First-principles data

- Cd2Zn2TeSe3 in C2: an independent-particle absorption spectrum (r2SCAN, shifted to HSE06's gap) calculated height of the onset of absorption above the band gap 0.07 eV, birefringence at 589 nm 0.023, refractive index at 589 nm 2.82
- Ti2VO5 in Cmcm: r2SCAN+U formation energy -3.0 eV/atom